Q: What does SG4 give for Y3InO (Pm-3m) (remark: without LO-TO splitting)?
A: The highest-frequency Γ mode without LO–TO splitting is 403 cm^-1.

Task: estimate the PBEsol result for RbNaH2I4 (I222).
Answer: softest optical mode frequency at q = 0 (negative if unstable) 25.02 cm^-1, mean electronic dielectric constant ε$_∞$ 3.562 and zero-frequency electronic refractive index (directional average) 1.887

Q: What does LDA give for orthorhombic Ga$_3$In$_2$As$_5$ (Imm2) (remark: doubtful: it includes the strain energy of another functional's geometry)?
A: The formation energy from the elements is -0.25 eV atom⁻¹.

Task: estimate the HSE06 result for trigonal Sc$_3$SbBi$_2$ (P$\bar{3}$m1).
Answer: C$_{33}$ 102.2 GPa, C$_{44}$ 49.18 GPa, Poisson's ratio (Hill) 0.264, longitudinal wave speed c$_L$ in a polycrystal 4.062 km/s, transverse wave speed c$_T$ in a polycrystalline solid 2.299 km/s and Debye temperature derived from elastic moduli 255.7 K